DFT results

r²SCAN predicts that Sr2HfGeO6 (I4/m) has a density of 7.05 g cm⁻³, an energy above the lowest-energy combination of other phases of 7 meV atom⁻¹ and a cohesion energy of 6.17 eV atom⁻¹.

r²SCAN predicts that Zr₁₂Au₄C₉Bi₆ (P-31m, No. 162) has a density of 9.36 g cm⁻³, an energy above the lowest-energy combination of other phases of 73 meV atom⁻¹, a cohesion energy of 5.98 eV atom⁻¹ and a D(E_F) of 0.15 per eV per atom.

r²SCAN+rVV10 predicts that PtPdS₂ (P4₂/m, No. 84) has a density of 8.89 g cm⁻³, an energy above the lowest-energy combination of other phases of 5 meV atom⁻¹ and a cohesion energy of 4.67 eV atom⁻¹.

r²SCAN+U gives VFeSi₂O₆ (Pbcn, No. 60) a density of 3.81 g cm⁻³.

r²SCAN predicts that NaPd4Si4 (I422) has a density of 5.93 g cm⁻³, a cohesion energy of 4.53 eV atom⁻¹ and a D(E_F) of 0.142 per eV per atom.

r²SCAN+rVV10 gives Cd₃HgS₄ (P-43m, No. 215) a density of 5.49 g cm⁻³, an energy above the lowest-energy combination of other phases of 15 meV atom⁻¹ and a cohesion energy of 2.76 eV atom⁻¹.

r²SCAN predicts that HT-TiPtGe (Pnma) has a density of 11.22 g cm⁻³, a cohesion energy of 5.59 eV atom⁻¹ and a D(E_F) of 0.124 per eV per atom.

r²SCAN predicts that Al₆CoNb₁₄C₇ (P6₃/m, No. 176) has a density of 6.56 g cm⁻³, an energy above the lowest-energy combination of other phases of 65 meV atom⁻¹, a cohesion energy of 6.60 eV atom⁻¹ and a D(E_F) of 0.39 per eV per atom.

r²SCAN predicts that Ni4GeSi (P21/m) has a density of 8.35 g cm⁻³, an energy above the lowest-energy combination of other phases of 15 meV atom⁻¹, a cohesion energy of 4.92 eV atom⁻¹ and a D(E_F) of 0.48 per eV per atom.

r²SCAN predicts that RuCeBa₂O₆ (Fm-3m, No. 225) has a density of 6.77 g cm⁻³, an energy above the lowest-energy combination of other phases of -9 meV atom⁻¹ and a cohesion energy of 5.89 eV atom⁻¹.

HSE gives WCrSr₂O₆ (C2/m, No. 12) a density of 7.01 g cm⁻³ and an energy above the lowest-energy combination of other phases of 41 meV atom⁻¹.

r²SCAN gives Nd₂₈C₂O₄₁ (P-1, No. 2) a density of 7.09 g cm⁻³ and an energy above the lowest-energy combination of other phases of 28 meV atom⁻¹.

r²SCAN gives Os2Al2Si (P4/nmm) a density of 11.45 g cm⁻³, an energy above the lowest-energy combination of other phases of 29 meV atom⁻¹, a cohesion energy of 6.18 eV atom⁻¹ and a D(E_F) of 0.04 per eV per atom.

r²SCAN gives Bi₂W₇Nb₄Ta₁₀Na (P4/mmm, No. 123) a density of 14.71 g cm⁻³, an energy above the lowest-energy combination of other phases of 42 meV atom⁻¹, a cohesion energy of 7.01 eV atom⁻¹ and a D(E_F) of 0.76 per eV per atom.

optB86b-vdW gives Ge₂SeS (P2₁/m, No. 11) a density of 4.83 g cm⁻³ and an energy above the lowest-energy combination of other phases of 9 meV atom⁻¹.

r²SCAN predicts that PtPa₃ (Pnma, No. 62) has a density of 15.88 g cm⁻³, an energy above the lowest-energy combination of other phases of 79 meV atom⁻¹, a cohesion energy of 6.61 eV atom⁻¹ and a D(E_F) of 1.57 per eV per atom.

r²SCAN predicts that NiMo₈P₃ (P1, No. 1) has a density of 9.02 g cm⁻³, an energy above the lowest-energy combination of other phases of 29 meV atom⁻¹, a cohesion energy of 5.34 eV atom⁻¹ and a D(E_F) of 0.61 per eV per atom.

r²SCAN predicts that Y3ThN3F2 (R3m) has a density of 7.15 g cm⁻³, an energy above the lowest-energy combination of other phases of 107 meV atom⁻¹, a cohesion energy of 6.33 eV atom⁻¹ and a D(E_F) of 0.17 per eV per atom.

Experimentally, Al2CuO4 (spinel, Fd-3m) has a density of 4.6 g/cm³ (X-ray density). r²SCAN+U gives Al₂CuO₄ (P4₁22, No. 91) a density of 4.59 g cm⁻³ and an energy above the lowest-energy combination of other phases of 50 meV atom⁻¹.

r²SCAN+U+rVV10 predicts that V₂Si₂O₈(OH)₂·H₂O (P2₁2₁2, No. 18) has a density of 2.82 g cm⁻³ and an energy above the lowest-energy combination of other phases of 38 meV atom⁻¹.

r²SCAN+rVV10 predicts that TbAgRb₂Cl₆ (Fm-3m, No. 225) has a density of 3.65 g cm⁻³ and an energy above the lowest-energy combination of other phases of 33 meV atom⁻¹.

In experiments on TiLiO2 (Fm-3m), the density is 3.8 g/cm³ (powder, cubic, disordered Li and Ti). r²SCAN predicts that lithiated spinel TiLiO₂ has a density of 4.00 g cm⁻³, an energy above the lowest-energy combination of other phases of 38 meV atom⁻¹, a cohesion energy of 5.82 eV atom⁻¹ and a D(E_F) of 0.43 per eV per atom.

r²SCAN gives Sc3FeC4 (Immm) a density of 4.42 g cm⁻³, an energy above the lowest-energy combination of other phases of -17 meV atom⁻¹, a cohesion energy of 6.40 eV atom⁻¹ and a D(E_F) of 0.25 per eV per atom.

r²SCAN predicts that Al₂GeO₅ (Pnnm, No. 58) has a density of 3.79 g cm⁻³, an energy above the lowest-energy combination of other phases of 22 meV atom⁻¹ and a cohesion energy of 5.90 eV atom⁻¹.